DFT results

Crystal  Case  Functional  Remark  Result
adsorption system SiHOC(CH₃)(CHC(CH₃)(O)) on rhodium (100)  -  r2SCAN+rVV10//rev-vdW-DF2  the same calculation in rev-vdW-DF2 missed its lab check; some starts fell apart, so it may be short-lived  formation energy w.r.t. CH₄(g) + H₂O(g) + SiH₄(g) + H₂(g) 1.60 eV
CH3CH2O adsorbed on Ru(0001) precovered with 9.8 CO per nm²  1.02 nm² cell  rev-vdW-DF2  this method missed its lab check on clean surfaces  formation energy referenced to gas-phase CH₄, H₂O and H₂ 0.75 eV; ΔΔE_ads vs. clean surface (positive = weaker binding) 0.05 eV